Calculated properties

| Compound | Symmetry | Method | Result |
|---|---|---|---|
| Ga$_{7}$Hf | No. 225 | DFT (r2SCAN) | interband ε$_{2}$ at 0.5 eV 221; interband ε$_{2}$ at 0.75 eV 123; interband ε$_{2}$ at 1 eV 84; interband ε$_{2}$ at 1.25 eV 71; interband ε$_{2}$ at 1.5 eV 46; interband ε$_{2}$ at 2 eV 22 |
| Al$_{2}$In$_{2}$RhSr | No. 51 | DFT (r2SCAN) | 3p orbital population per Al atom (occupied states) 2.1; Al 3p-band center vs. E$_{F}$ (occupied states) -3.44 eV |